Computed values

At the LDA level, Cd2ZnS2Te (space group I-4m2, No. 119) shows a m_e* of 0.09 mₑ.